Simulation summary

Crystal & Symmetry & System & Method & Remark & Result & experiment \\
\hline
trigonal MgSiN$_2$ & P3m1 & (11$\bar{2}$0) slab, 9.3 Å thin film & r2SCAN meta-GGA & - & computed band gap 2.10 eV & bulk MgSiN2 (Pna21): band gap 5.6 eV (X-ray emission and absorption) \\
pyrite-type HAlO$_2$ & - & oxygen-site fluorine, site fraction 1/16 & r²SCAN+rVV10 & - & net spin moment of the cell 1 μB; largest spin moment on one atom 0.118 μB & - \\
rhombohedral Zn$_2$HgCd$_2$S$_5$ & R3m & (11$\bar{2}$0) slab, 4.0 Å thin film & r²SCAN+rVV10 & - & ionization potential 6.18 eV & - \\
MnFeCo & P3m1 & (11-20) surface, 4.8 Å film & DFT (PBE) & doubtful: it includes the strain energy of another functional's geometry & surface energy 3.02 J/m² & - \\
cubic Ti & Im$\bar{3}$m & - & DFT (PBEsol) & - & density of states within about 0.4 eV of the Fermi level 2.170 states/eV per atom & - \\
SiO2 & Pna21 & - & DFT (PBE) & - & formation energy -2.78 eV per atom & SiO2 (quartz, P3121): formation enthalpy -209.9 kcal/mol (298 K) \\
PtCuAl4 & P4/mmm & - & DFT (PBE) & - & density of states within about 0.4 eV of the Fermi level 0.346 states/eV per atom & - \\
hexagonal Nb$_2$TaCN$_2$ & P$\bar{6}$m2 & +1.5% biaxial strain in the (0001) plane, indexed on the ordered cell & DFT (PBEsol) & - & lattice constant a 3.006 Å; lattice constant c 8.522 Å & - \\
monoclinic Al$_4$GeO$_8$ & C2/m & - & rigid-ion Morse (force field) & - & lowest optical phonon at the zone centre (negative if imaginary) 175.6 cm⁻¹ & - \\
cubic CsCl & Pm$\bar{3}$m & (110) slab, 11.2 Å thin film & DFT (PBE) & - & electron affinity 0.89 eV & - \\
monoclinic Ni$_2$PI & Cm & (010) slab, 7.4 Å thin film & DFT-LDA & - & density of states within about 0.2 eV of the Fermi level 0.550 states/eV per atom & - \\
rhombohedral SnZnMg$_3$SiO$_8$ & R3m & - & r2SCAN meta-GGA & - & mean electron effective mass 0.33 electron masses & - \\
TiN & - & film, in (110) orientation,, ~8 Å thick & WC & - & density of states within about 0.2 eV of the Fermi level 0.493 states/eV per atom & - \\
TiO2 & - & (001) film, about 9 Å thick, with S for the outermost O & DFT-LDA & - & computed band gap 0.55 eV & - \\
monoclinic CrPSe$_4$ & C2/m & freestanding sheet, 1-layer & HSE06 hybrid DFT & - & net magnetic moment 0.50 μB per atom & - \\
Co2ZrSi2 & I4/mmm & - & revPBE & - & density of states within about 0.2 eV of the Fermi level 0.501 states/eV per atom & - \\